{"compound": "low-density a-InGaZnO4 (ρ = 5.24 g/cm³)", "system": "O atom (bonded to 2 Ga and 1 Zn; 2.56 Å from the defect) at interstitial H (charge -1; as H on metal; nearest metals Ga at 1.5 Å, Ga at 2.8 Å, Zn at 3.0 Å, Ga at 3.1 Å and Zn at 3.7 Å)", "method": "HSE06 on r²SCAN geometries", "remark": "such values missed their lab check; a learned potential made the glass; usually not the lowest form at this charge", "quadrupole coupling C_Q of ¹⁷O [MHz]": 5.03}